Formula, Space group, Case, experiment, Theory, Remark, Result
orthorhombic LaNi2Si, "Pmmn, no. 59", -, -, r2SCAN+rVV10, -, electronic DOS in a window of about ±0.2 eV centered on the Fermi energy 0.859 states/eV per atom
C40 VSi2, P6222, +2.25% shear strain between [11-20] and [1-100], "unstrained VSi2 (P6222): band gap = 0 eV (a metal, no gap)", HSE12s, -, calculated band-gap energy 0.00 eV
tetragonal AgAsIn2Se2, "I-4m2, no. 119", -, -, r2SCAN meta-GGA, -, mass density 5.588 g/cm³; average nearest-neighbor distance ⟨d_NN⟩ 2.634 Å; unit-cell edge length a 4.273 Å; cell length c 18.57 Å; average nearest-neighbor distance at the 4-coordinate As site 2.629 Å
cubic CuIrMgSc, "F-43m, no. 216", -, -, DFT (PBEsol), -, formation enthalpy -0.46 eV per atom
trigonal BrCoO6Sr, "P312, no. 149", +0.5% [0001] uniaxial strain, -, HSE06 hybrid DFT, -, calculated band-gap energy 2.86 eV
LuTiGe4, Amm2, -, -, DFT (PBEsol), doubtful: it relaxed to a cell whose proportions differ from the given one's by over 8%, Debye temperature (elastic) 369.0 K
orthorhombic ordered Cd0.2Hg0.6Zn0.2Se, "Imm2, no. 44", -, -, PET-OMAD-S (machine-learned potential), -, lowest optical-branch frequency at the BZ center (negative for an imaginary mode) 16.92 1/cm
orthorhombic ordered Sr0.5Ca0.5Rh2Sn2, "Cmmm, no. 65", -, -, HSE06 hybrid DFT, -, calculated band-gap energy 0.00 eV
rhombohedral CsLuTe2, "R-3m, no. 166", -, -, r2SCAN meta-GGA, -, average electron effective mass 0.43 m_e
antiperovskite AlCTi3, -, -, -, OFR2, -, volume per atom 14.3 Å³ per atom
cubic Ca4Pt, "Pm-3m, no. 221", -, -, DFT (PBEsol), -, electronic DOS in a window of about ±0.4 eV centered on the Fermi energy 0.651 states/eV per atom; largest normal-mode wavenumber at the simulation cell's Brillouin-zone center 259.0 1/cm
cubic barium fluoride, -, -1% equibiaxial strain in (001), unstrained BaF2 (Fm-3m): band gap = 10.5 eV, DFT (PBEsol), -, calculated band-gap energy 6.86 eV
tetragonal InTa2, "I4/mmm, no. 139", -, -, DFT (PBEsol), -, electronic DOS in a window of about ±0.2 eV centered on the Fermi energy 0.709 states/eV per atom; average electron speed at the Fermi level 3.936 10⁵ m/s
tetragonal Au2InY3, "P4/mmm, no. 123", -1% equibiaxial strain in (100), -, PET-OMat-S (machine-learned potential), -, volume per atom 24.3 Å³ per atom
Cd4Zn2Se3STe2, C2, -, -, DFT (PBEsol), -, volume per atom 27.3 Å³ per atom
B1 zinc(II) selenide, -, +2% equibiaxial strain in (001), -, WC, -, electronic DOS in a window of about ±0.2 eV centered on the Fermi energy 0.371 states/eV per atom; average electron speed at the Fermi level 4.653 10⁵ m/s
Ba2CdGa2O6, C2/m, -, -, r2SCAN meta-GGA, -, average nearest-neighbor distance at the 3-coordinate Ga site 1.774 Å
rhombohedral IrRbSe2, "R-3m, no. 166", -, -, DFT (PBEsol), doubtful, average electronic part of the relative permittivity 10.93; long-wavelength refractive index n_∞ averaged over polarisation directions 3.306
tetragonal GeLi2Te4Zn, "I-4, no. 82", -, -, PET-OMat-S (machine-learned potential), -, incompressibility 26 GPa
CdPbF6, R-3, -, -, HSE06 hybrid DFT, -, calculated minimum direct band gap 4.284 eV
tetragonal Hf3PdRu2, "P4/mmm, no. 123", -, -, r2SCAN+rVV10, -, electronic DOS in a window of about ±0.2 eV centered on the Fermi energy 0.561 states/eV per atom
monoclinic Bi3Br2ISr6, "C2/m, no. 12", +1.5% equibiaxial strain in (001), -, r2SCAN meta-GGA, -, elastic strain energy 2.548 meV per atom; mean in-plane normal stress in the tension-positive convention 0.684 GPa
SiGe, C2/m, -, "Si0.5Ge0.5 (alloy, amorphous): optical gap = 1.43 eV (film, hydrogenated a-Si,Ge:H, about 50 at.% Ge, magnetron sputtered, Tauc plot)", DFT (PBEsol), -, calculated band-gap energy 0.44 eV
LiTlMoF6, P312, -, -, DFT-LDA, -, magnetic moment 0.22 μ_B/atom